Computed values

Task: estimate the DFT-PBEsol result for a (100) slab of bismuth arsenide (thickness ≈ 11 Å, Sb substituted for the outermost As).
Answer: work function φ 4.11 eV

Task: estimate the DFT-PBE result for the orthorhombic Ta2Mo3(010) surface in Fmmm, no. 69 (9.2 Å thin film).
Answer: work function φ 4.62 eV

Q: What does DFT-PBEsol give for the (110) surface of B2 NiMn in Pm-3m (12.2 Å film)?
A: The work function φ is 4.73 eV.

Task: estimate the DFT (r2SCAN) result for a (110) slab of TaTiRu2 (thickness ≈ 9 Å, Ni substituted for the outermost Ru).
Answer: work function φ 4.14 eV

Task: estimate the DFT-PBEsol result for the hexagonal ScAuGe(10-10) surface in P63mc, no. 186 (14.9 Å thin film).
Answer: work function φ 4.87 eV

Task: estimate the DFT-PBEsol result for the monoclinic tantalum diphosphide(100) surface in C2/m, no. 12 (15.4 Å thin film).
Answer: work function φ 3.86 eV

Measurements on HgTe (F-43m) find a work function of 5.9 eV.
Task: estimate the DFT-PBEsol result for the (100) surface of HgTe in I-4m2 (8.8 Å film).
Answer: work function φ 4.74 eV

Q: What does DFT-PBE give for an As-on-Se substitution in a sheet of tantalum diselenide (1 of 24 replaced)?
A: The work function φ is 5.39 eV.

Q: What does DFT (LDA) give for the rhombohedral RuIr(11-20) surface in R-3m, no. 166 (8.1 Å thin film)?
A: The work function φ is 4.63 eV.

Task: estimate the DFT (LDA) result for a sheet of TiS2 in P-3m1 (1 layer).
Answer: work function φ 5.86 eV

As measured, ZrN (Fm-3m) has a work function of 3.9 eV.
Task: estimate the DFT (r2SCAN) result for the (10-10) surface of ZrN in P63/mmc (5.5 Å film).
Answer: work function φ 3.64 eV

Task: estimate the DFT (r2SCAN) result for the monoclinic CoNiAl2(001) surface in P21, no. 4 (13.7 Å thin film).
Answer: work function φ 4.51 eV